First-principles data

compound & space group & method & result \\
\hline
ZrTi4InGaC3 & R3m & r²SCAN & density 5.88 g/cm³; energy above competing phases 38 meV/atom; cohesive energy 6.10 eV/atom; states at Fermi level 0.27 per eV per atom \\
SiN$_2$S$_3$O$_{14}$ & P321 & rev-vdW-DF2 & density 2.07 g/cm³; energy above competing phases 50 meV/atom \\